First-principles data

formula & system & theory & remark & supercell magnetic moment per dopant atom [μB] & Al magnetic moment [μB] & spin moment on the atoms adjacent to Al [μB] \\
\hline
Al-doped 3C-SiC (F-43m) with 6.25% of the C sites substituted (3.0×10²¹ cm⁻³) & neutral dopants in a periodic supercell, undoped r2SCAN lattice parameters, without SOC & LAK on r²SCAN geometries & not checked against measurements; its carriers are neither clearly free nor bound & 0.95 & 0.14 & 0.18 \\